First-principles data

Q: What does PBE+D3(BJ) give for HfReS2Se2 (No. 187)?
A: The volume is 20.6 Å³ per atom.

Q: What does RPBE give for C2VZr (No. 12) (under uniaxial strain of +1.6% in the [100] direction)?
A: The density of states within about 0.2 eV of the Fermi level is 0.449 states/eV per atom.